r²SCAN predicts that an O atom (bonded to 2 In and 1 Ga; 3.66 Å from the defect) at an O vacancy holding one H (charge -1; as H on metal; the missing O was bonded to 1 In, 1 Ga and 1 Zn; nearest metals In at 2.0 Å, Zn at 2.0 Å, Ga at 2.0 Å, Ga at 3.0 Å and Zn at 3.7 Å) in amorphous InGaZnO4 of low density (4.75 g/cm³) (remark: not checked against measurements; a learned potential made the glass; it may ionize in a larger cell; metals trap two of the electrons, and in HSE06 such forms are almost never as stable as charge +1; without the cell's charged background, about 0.2 eV higher per unit of positive charge; with the core hole its sign may differ) has an initial-state chemical shift of the O 1s binding energy from its mean in the defect-free film of -0.16 eV and an initial-state contribution to the O 1s binding energy shift, referenced to the same atom with no defect present of -0.37 eV. r²SCAN predicts that an O atom (bonded to 1 Ga and 2 Zn; 1.76 Å from the defect) at interstitial H (charge +1; as a hydroxyl; nearest metals Zn at 2.3 Å, Zn at 2.4 Å, Zn at 2.5 Å, Zn at 2.7 Å and Zn at 3.0 Å) in amorphous Ga-Zn oxide (Ga:Zn = 1:5) (remark: not checked against measurements; a learned potential made the glass; without the cell's charged background, about 0.2 eV higher per unit of positive charge; with the core hole its sign may differ) has an initial-state chemical shift of the O 1s binding energy from its mean in the defect-free film of 0.23 eV and an initial-state contribution to the O 1s binding energy shift, referenced to the same atom with no defect present of 0.39 eV. r²SCAN gives an O atom (bonded to 1 In and 2 Ga; 3.66 Å from the defect) at interstitial H (charge +1; as a hydroxyl; nearest metals Ga at 2.4 Å, In at 2.6 Å, In at 2.9 Å, Zn at 3.0 Å and Ga at 3.1 Å) in amorphous InGaZnO_x (In/Ga/Zn molar ratio 2/3/1) (remark: not checked against measurements; a learned potential made the glass; includes a lasting rearrangement of the glass; without the cell's charged background, about 0.2 eV higher per unit of positive charge; with the core hole its sign may differ) an initial-state chemical shift of the O 1s binding energy from its mean in the defect-free film of 0.70 eV and an initial-state contribution to the O 1s binding energy shift, referenced to the same atom with no defect present of 0.13 eV. r²SCAN gives an O atom (bonded to 1 In, 1 Ga and 2 Zn; 3.76 Å from the defect) at interstitial H (charge +1; as a hydroxyl; nearest metals Zn at 2.3 Å, Zn at 2.3 Å, In at 2.6 Å, In at 2.9 Å and In at 3.0 Å) in amorphous InGaZnO_x (In/Ga/Zn molar ratio 3/1/2) (remark: not checked against measurements; a learned potential made the glass; without the cell's charged background, about 0.2 eV higher per unit of positive charge; with the core hole its sign may differ) an initial-state chemical shift of the O 1s binding energy from its mean in the defect-free film of 0.50 eV and an initial-state contribution to the O 1s binding energy shift, referenced to the same atom with no defect present of 0.40 eV. r²SCAN gives an O atom (bonded to 3 In; 2.65 Å from the defect) at interstitial H (charge -1; as H on metal; nearest metals In at 1.9 Å, In at 2.0 Å, In at 2.9 Å, In at 3.1 Å and In at 3.1 Å) in amorphous In2O3 (remark: not checked against measurements; a learned potential made the glass; usually not the lowest form at this charge; without the cell's charged background, about 0.2 eV higher per unit of positive charge; with the core hole its sign may differ) an initial-state chemical shift of the O 1s binding energy from its mean in the defect-free film of 0.33 eV and an initial-state contribution to the O 1s binding energy shift, referenced to the same atom with no defect present of 0.28 eV. r²SCAN gives an O atom (bonded to 3 In and 1 Zn; 3.77 Å from the defect) at interstitial H (charge -1; as a hydroxyl; nearest metals In at 2.6 Å, In at 2.6 Å, Zn at 2.7 Å, In at 2.8 Å and In at 2.8 Å) in amorphous InGaZnO_x (In/Ga/Zn molar ratio 4/1/1) (remark: not checked against measurements; a learned potential made the glass; metals trap two of the electrons, and in HSE06 such forms are almost never as stable as charge +1; without the cell's charged background, about 0.2 eV higher per unit of positive charge; with the core hole its sign may differ) an initial-state chemical shift of the O 1s binding energy from its mean in the defect-free film of -0.19 eV and an initial-state contribution to the O 1s binding energy shift, referenced to the same atom with no defect present of 0.09 eV. r²SCAN predicts that an O atom (bonded to 2 Ga and 1 Zn; 3.82 Å from the defect) at an O vacancy holding two H (charge +2; as one H on metal and a hydroxyl; the missing O was bonded to 2 In, 1 Ga and 1 Zn; nearest metals Zn at 2.0 Å, Ga at 2.1 Å, In at 2.5 Å, In at 2.9 Å and Ga at 3.2 Å) in amorphous In-Ga-Zn oxide (In:Ga:Zn = 1:2:1) (remark: not checked against measurements; a learned potential made the glass; without the cell's charged background, about 0.2 eV higher per unit of positive charge; with the core hole its sign may differ) has an initial-state chemical shift of the O 1s binding energy from its mean in the defect-free film of 0.25 eV and an initial-state contribution to the O 1s binding energy shift, referenced to the same atom with no defect present of -0.02 eV. r²SCAN gives an O atom (bonded to 1 In and 2 Ga; 3.40 Å from the defect) at an O vacancy (charge +2; the missing O was bonded to 3 Ga; nearest metals Ga at 2.1 Å, Ga at 2.6 Å, Ga at 2.7 Å, Ga at 3.1 Å and Ga at 3.4 Å) in a-InGaO (In:Ga = 1:5) (remark: not checked against measurements; a learned potential made the glass; includes a lasting rearrangement of the glass; without the cell's charged background, about 0.2 eV higher per unit of positive charge; with the core hole its sign may differ) an initial-state chemical shift of the O 1s binding energy from its mean in the defect-free film of 0.12 eV and an initial-state contribution to the O 1s binding energy shift, referenced to the same atom with no defect present of 0.14 eV.